Calculated properties

According to DFT (r2SCAN), CaMg2ZnF8 (Cmmm) (at 300 K) has a phonon frequency at 50% of cumulative κ$_{lat}$ (grain size 100 nm) of 102 1/cm and a phonon frequency at 90% of cumulative κ$_{lat}$ (grain size 100 nm) of 268 1/cm.
At the r2SCAN+rVV10 level, In$_{2}$GeSe (No. 122) (600 K) shows a phonon frequency at 50% of cumulative κ$_{lat}$ (grain size 100 nm) of 39 1/cm and a phonon frequency at 90% of cumulative κ$_{lat}$ (grain size 100 nm) of 92 1/cm.
According to r2SCAN+rVV10, Ga$_{2}$Se$_{2}$S (No. 109) (300 K) has a phonon frequency at 50% of cumulative κ$_{lat}$ (grain size 100 nm) of 40 1/cm and a phonon frequency at 90% of cumulative κ$_{lat}$ (grain size 100 nm) of 151 1/cm.
At the r2SCAN+U level, YCoO3 (Pnma) (at 600 K) shows a phonon frequency at 50% of cumulative κ$_{lat}$ (grain size 100 nm) of 99 1/cm and a phonon frequency at 90% of cumulative κ$_{lat}$ (grain size 100 nm) of 315 1/cm.
At the r2SCAN+rVV10 level, BaCaZnP2 (Cmc21) (at 300 K) shows a phonon frequency at 50% of cumulative κ$_{lat}$ (grain size 100 nm) of 56 1/cm and a phonon frequency at 90% of cumulative κ$_{lat}$ (grain size 100 nm) of 144 1/cm.
According to DFT (r2SCAN), MoSmO$_{4}$Cl (No. 12) (300 K) has a phonon frequency at 50% of cumulative κ$_{lat}$ (grain size 100 nm) of 47 1/cm and a phonon frequency at 90% of cumulative κ$_{lat}$ (grain size 100 nm) of 209 1/cm.
According to r2SCAN+rVV10, GaCuTeSe (No. 24) (600 K) has a phonon frequency at 50% of cumulative κ$_{lat}$ (grain size 100 nm) of 42 1/cm and a phonon frequency at 90% of cumulative κ$_{lat}$ (grain size 100 nm) of 89 1/cm.
According to DFT (r2SCAN), Ga$_{2}$Sr$_{2}$SiO$_{7}$ (No. 4) (300 K) has a phonon frequency at 50% of cumulative κ$_{lat}$ (grain size 100 nm) of 57 1/cm and a phonon frequency at 90% of cumulative κ$_{lat}$ (grain size 100 nm) of 197 1/cm.